Calculated properties

α-cristobalite SiO2(101) with 4.9 Si-CH3 per nm², surface C atom (bonded to 3 H and Si; level with the surface's top heavy atom; one of 4 alike)
functional: r2SCAN on r2SCAN+rVV10 geometries
C Bader charge (ground state): -0.76 e
atoms-in-molecules (AIM) charge on C with the core vacancy present and its charge counted: -1.42 e